Calculated properties

r2SCAN gives Rb6Au2IBr3 (C2) a formation energy per atom of -1.43 eV atom⁻¹.
r2SCAN predicts that Ba2CdB2O6 (C2/m) (+2% uniaxial strain along [010]) (remark: without LO-TO splitting) has a highest-frequency Γ mode without LO–TO splitting of 1225 cm⁻¹.
rVV10 predicts that Sn<sub>6</sub>SiS<sub>4</sub>O<sub>4</sub> (F-43m) has a highest phonon frequency at q = 0 for the cell used in the calculation of 734.2 cm⁻¹.
HSE06 gives Mg<sub>3</sub>Zn<sub>3</sub>S<sub>2</sub>TeSe<sub>3</sub> (Cm) a CBM effective mass of 0.19 m₀.
r2SCAN gives LaCoNiAs<sub>2</sub> (I-4m2) (uniaxially strained by -3% along [001]) (remark: doubtful: it relaxed to a cell whose proportions differ from the given one's by over 8%) an atomic volume of 17.5 Å³/atom.
PBEsol predicts that MoRh<sub>3</sub>Al<sub>2</sub> (P4/mmm) has a wavenumber of the lowest-lying optical phonon at the Brillouin zone centre (negative if imaginary) of 116.5 cm⁻¹.
r2SCAN predicts that Na2CdPbO4 (I-42m) has a mass density of 5.399 g/cm^3, a mean NN distance of 2.145 Å, a unit cell dimension a of 4.984 Å, a lattice constant c of 10.64 Å and an average Na-site bond length (4 nearest neighbors) of 2.280 Å.
PBEsol predicts that Cs<sub>2</sub>KAuF<sub>6</sub> (Fm-3m) (remark: doubtful: a missing or small moment may come from starting with too little spin, or none) has an electronic density of states near the Fermi level (within about 0.2 eV) of 1.036 states/eV per atom.
BLYP predicts that Fe<sub>4</sub>GaAlSn<sub>2</sub> (Pmmm) has a net spin moment of 0.00 μB/atom.
r2SCAN predicts that NaCl-type magnesium telluride has a computed band-gap energy of 0.96 eV. Experimentally, MgTe (phase not stated) has a band gap of 3.49 eV.
SevenNet-0 (machine-learned potential) gives CsLiPdF<sub>6</sub> (P312) an elastic modulus C<sub>44</sub> of 10.91 GPa, a Poisson's ratio (Voigt–Reuss–Hill average) of 0.320, a longitudinal sound velocity v<sub>l</sub> (polycrystalline) of 3.181 km s⁻¹, an aggregate shear-wave velocity V<sub>S</sub> of 1.637 km s⁻¹ and a Debye temperature (elastic) of 207.4 K.
MACE-MPA-0 (machine-learned potential) predicts that Pd5Sn (R32) (remark: without LO-TO splitting) has a highest-frequency Γ mode without LO–TO splitting of 189 cm⁻¹.